Computed values

formula & symmetry & case & theory & lattice constant a [Å] & unit-cell parameter b [Å] & c lattice constant [Å] & mass density [g/cc] & mean nearest-neighbour distance [Å] & minimum first-shell distance around Ag [Å] \\
\hline
orthorhombic Ag$_7$Cd & Cmmm & -2% biaxial strain parallel to (010) & PBEsol & 5.631 & 8.417 & 5.650 & 10.76 & 2.810 & 2.805 \\